RPBE//r2SCAN+rVV10 gives 0.7 nm⁻² HF adsorbed on β-Si3N4(0001) with 6.0 nm⁻² OH and 6.0 nm⁻² NH (cell area 1.50 nm²) (remark: the starting surface has a lower form) a shift of the vacuum level from the unmodified surface (against the potential deep in the slab) of -0.63 eV.